crystal	symmetry	case	functional	remark	result
m-ZrO2	-	nitrogen–lanthanum complex (N_{O}–La_{Zr}), charge +1, spin 1/2, on the O site with 3 Zr at a mean 2.09 Å, about C1 symmetry, nucleus: Zr with 6 O at 2.06 to 2.29 Å and 1 N at 2.31 Å, 2.31 Å from the atom with the most spin	HSE06 hybrid DFT	the isotropic part is numerically unsure by about 3 MHz; the isotropic part lacks core polarization	isotropic ⁹¹Zr hyperfine coupling a 9.85 MHz
amorphous Si4O5N2	-	reaction Si-O + HBr → Si-Br + H-O of one molecule with one Si-O bond, at one 1.64 Å bond picked as typical, with the attacked Si bonded to 3 O and 1 N, and the leaving O to 2 Si at an angle of 117° to the bond, with the molecule beside it, before it reacts	r2SCAN+rVV10	a learned potential made the glass	Bader charge of the attacked Si 3.23 e; Bader charge of the leaving O -1.64 e; Bader charge of the molecule's Br -0.13 e; Bader charge of the transferred H 0.16 e
amorphous mixed oxide of indium, gallium and zinc in the atomic proportions 2:1:3	-	Zn atom (bonded to 4 O; 3.60 Å from the defect) at an O vacancy holding one H (charge -1; as H on metal; the missing O was bonded to 3 In and 1 Zn; nearest metals In at 2.0 Å, Zn at 2.4 Å, In at 2.4 Å, In at 2.5 Å and Zn at 2.9 Å)	LAK on r2SCAN geometries	such values missed their lab check; a learned potential made the glass; metals trap two of the electrons, and in HSE06 such forms are almost never as stable as charge +1; includes a lasting rearrangement of the glass; the sign means little, as η is near 1	quadrupole coupling C_Q of ⁶⁷Zn 18.3 MHz
unsupported 4-cation-layer slab model of the rutile (P42/mnm) GeO2 (110) surface	-	each face: 1 O sites substituted by 2 Cl per site, 2×1 cell, 36 Å²	r2SCAN+rVV10	not checked against measurements; the k-mesh can miss a band edge	electron affinity (from the bulk band edge, mean of both faces) 5.97 eV
(2×1) Si0.5Ge0.5(100) with one chlorine atom chemisorbed on each atom of the surface dimers	-	etch step (*Si)GeCl3 → *SiCl + GeCl2(g) (GeCl2 leaving; once the site has reacted with 2 HCl), Ge center with initial d(Ge–Cl) = 2.15, 2.15, 2.15 Å and d(Ge–Si) = 2.43 Å, breaking both the 2.15 and 2.43 Å bonds, cell area 1.22 nm²	HSE06-D3(BJ)//r2SCAN+rVV10	includes the strain of a crowded layer; its k-points omit Γ, so the gap may be too wide; may include the relief of strain in an etched pit; one random arrangement of the alloy	calculated gap of the thin slab with its surface states (after the step, with any gaseous product gone) 2.02 eV; highest occupied level of the slab (after the step, with any gaseous product gone, relative to vacuum) -6.53 eV; lowest unoccupied level of the slab (after the step, with any gaseous product gone, relative to vacuum) -4.51 eV
MoSi2	I4/mmm	antimony diffusion by exchange with a vacancy, substitutional on the Si site, paired with V_Si	RPBE on r2SCAN geometries	the same calculation in r2SCAN missed its lab check; may not be converged with the cell's size	activation energy of diffusion at a fixed vacancy concentration 0.00 eV
the second intermediate in the aqueous cleavage of the Zr-O bond of Zr(OSiH3)2(OH)-OSiH3 (a cluster model of a silicate of Zr) by HF	-	3 further explicit waters, etchant at 1 mol/L, a path on which the metal first binds the new group; at this point: with the bond whole and a new group other than water on the metal	ωB97M-V/SMD//B3LYP-D4	-	Zr-O Wiberg bond order (bond to the leaving group) 0.27; intrinsic atomic orbital charge on the central Zr 1.73 e; intrinsic atomic orbital charge on the leaving O -0.85 e; Zr-F Wiberg bond order (new bond) 0.56
H3O⁺-assisted Si–O bond scission by HF in the hafnium silicate cluster SiF3-OHf(OH)3 in water	-	with 3 extra water molecules treated explicitly, 1 mol L⁻¹ preassembled etchant, via an associative pathway	B3LYP-D4/C-PCM	this method missed its lab check; the metal has fewer neighbors than in many solids, so may react far more easily than its film; the metal may hold too few waters; forms with a further bridge, which can be much lower, were left out	Gibbs energy rise at 25 °C (between the two points that set ωB97M-V's barrier) 39.3 kJ/mol
reaction Si3H8* + F* → SiH3SiH2SiH2* + HF* on Si-terminated PtSi(011) (axes b < a < c) precovered with 5.1 F per nm²	-	1.58 nm² surface supercell	r2SCAN+rVV10//rev-vdW-DF2	the same calculation in rev-vdW-DF2 missed its lab check on clean surfaces' barriers; it may split as it lands; the surface itself rearranges	activation barrier from the separately adsorbed reactants 2.15 eV
cubic CdTe	-	germanium-for-cadmium substitution (Ge_{Cd}), overall spin moment 1 μB when the defect charge is +1, 0 μB when it is 0	DD-r2SCAN	from an extrapolated curve; such barriers missed their lab check, and real ones can be far lower	classical capture barrier from the configuration-coordinate curves (electron capture at charge +1) 0.34 eV
(0001)-oriented α-Al2O3 with its surface hydroxylated to 15.3 bridging OH per nm²	-	C atom (in C4H13AlN; bonded to 2 H, N and C) of the adsorbed product of the step O-H* + AlH3(NEtMe2) → O-AlH2(NEtMe2)* + H2, surface coverage 0.73 nm⁻²	PBEsol ΔSCF on r2SCAN+rVV10 geometries	its lab check passed, but had no case like this; the product may have lower forms	core-level C 1s binding energy (from the vacuum level of the adsorbate-free surface, calibrated to one measured line) 290.22 eV
monoclinic HfO2(001) after amination, with bridge-bonded NH2 at 3.8 nm⁻² and bridge-bonded OH at 3.8 nm⁻²	-	Cl atom (bonded to Mo, and to Hf of the surface; accepting an H bond from N) of intact adsorbed MoO2Cl2, surface coverage 0.95 nm⁻²	r2SCAN+rVV10	the surface is metastable, as it has a lower form	bond length Cl-Mo 2.63 Å; bond length Cl-Hf (to the surface) 2.72 Å; hydrogen-bond length from H to its acceptor (accepted from N) 2.44 Å; height above the adsorbate-free surface's top heavy atom 1.2 Å